Simulation summary

With r2SCAN+rVV10, we obtain for a surface Al atom (bonded to 6 Ni and 2 Al, and to N of the adsorbate; 0.4 Å above the adsorbate-free surface's top heavy atom) beside intact adsorbed Sn(NMe2)4 on bare NiAl(110) (coverage 1.08 per nm²) (remark: partly dissociated, with a bond stretched by over 18%) a minimum Al–Ni bond length of 2.49 Å, a longest Al–Ni bond length of 2.82 Å, a shortest Al–Al bond length of 2.86 Å, a longest Al–Al bond length of 2.98 Å and an Al(surface)-N(adsorbate) bond distance of 1.98 Å.